Calculated properties

compound, space group, system, method, remark, result
Ca2Pd4Ga3Si, "P-4m2, No. 115", "platinum-on-palladium substitution (site 1 of 3), 25% Pt", DFT (r2SCAN), -, density of electronic states g(E) within roughly 0.4 eV on either side of the Fermi level 0.466 states/eV per atom
TiCr2Mn, F-43m, -, DFT (r2SCAN), -, a 5.775 Å
SrPt4Ge12, Im-3, "Al substituting for Ge, 1 in 24", PET-MAD-S 1.6 (machine-learned potential), -, substitutional energy -0.14 eV
tetragonal yttrium oxide chloride, "P4/nmm, No. 129", "neutral yttrium vacancy, 24-atom cell", hybrid DFT (HSE06), -, calculated widest band gap in the vicinity of the Fermi level 3.829 eV; calculated gap between the highest occupied and lowest unoccupied levels 0.644 eV; total spin magnetic moment of the cell 3 μ_B; maximum site-projected spin moment 0.571 μ_B
(010)-oriented Si3CSn2 surface, "Cm, No. 8", 7.7 Å film, DFT (PBEsol), -, surface energy 1.11 J/m2
GeBiTe3, "P2_1/m, No. 11", "two-dimensional crystal, 1 layer", hybrid DFT (HSE06), -, calculated energy gap 0.00 eV
RbCd4P2As, "R-3m, No. 166", -, MACE-MPA-0 (machine-learned potential), -, VRH shear modulus G 16.42 GPa; VRH-averaged elastic modulus E 42.89 GPa; C11 70.81 GPa; C12 34.08 GPa; C13 21.87 GPa; C33 46.50 GPa
Ba2LaRuO6, "R-3, No. 148", "scandium-on-barium substitution, 1 in 6", mTASK, not the ground state, total spin magnetic moment of the cell 8 μ_B; maximum site-projected spin moment 2.120 μ_B
(100)-oriented K3InBr4 surface, "I4/mmm, No. 139", 13.1 Å film, DFT (PBEsol), -, CBM depth below vacuum 1.80 eV
Hf6PtTe2, "P-62m, No. 189", -, DFT (r2SCAN), -, density of electronic states g(E) within roughly 0.2 eV on either side of the Fermi level 0.464 states/eV per atom
SrZn4O5, "C2/m, No. 12", -, DFT (LDA), doubtful: it includes the strain energy of another functional's geometry, E_f -1.96 eV per atom
BaCaF2, R-3m, "(10-10) surface, 7.5 Å film", hybrid DFT (HSE06), doubtful: it includes the strain energy of another functional's geometry, surface energy 0.47 J/m2
CoMnVS4, "Cm, No. 8", -, PET-OMat-S (machine-learned potential), -, atomic volume 14.2 Å3/atom
CaY2Ru, "P4/mmm, No. 123", -, r2SCAN+rVV10, doubtful, average v_F 2.956 10⁵ m/s
In6GaAlN8, "Pm, No. 6", "neutral nitrogen vacancy (site 7 of 8), 32-atom cell, from the pure elements", r2SCAN+D4, doubtful: it includes the strain energy of another functional's geometry, defect formation energy 3.35 eV
Ru2CoCu, "P-6m2, No. 187", -, DFT (r2SCAN), -, E_f 0.25 eV per atom